Computed values

HSE predicts that tetragonal SnInNi2 (P4/mmm) has a density of states N(E) averaged over approximately EF ± 0.4 eV of 0.235 states/eV per atom.

HSE gives tetragonal NiMoZrHf (P4mm) a density of states N(E) averaged over approximately EF ± 0.4 eV of 0.606 states/eV per atom.

SG4 predicts that orthorhombic InCu4Pd (Cmmm) has a density of states N(E) averaged over approximately EF ± 0.4 eV of 0.351 states/eV per atom.

DFT-LDA predicts that monoclinic Sc6As2PSe3 (C2/m) (-1.2% uniaxial strain along [100]) has a density of states N(E) averaged over approximately EF ± 0.4 eV of 0.379 states/eV per atom, a strain energy per atom of 1.391 meV atom⁻¹ and a σ_uniaxial (tensile > 0) of -1.947 GPa.

DFT-LDA gives orthorhombic GaCdIr2 (Cmmm) a density of states N(E) averaged over approximately EF ± 0.4 eV of 0.457 states/eV per atom.

DFT-LDA predicts that monoclinic Sn3InLu2O6 (C2/m) has a density of states N(E) averaged over approximately EF ± 0.4 eV of 0.132 states/eV per atom.

DFT-LDA predicts that tetragonal Rh2FeTi3 (P4/mmm) has a density of states N(E) averaged over approximately EF ± 0.4 eV of 0.960 states/eV per atom.

sX-LDA gives hexagonal titanium diboride a density of states N(E) averaged over approximately EF ± 0.4 eV of 0.119 states/eV per atom.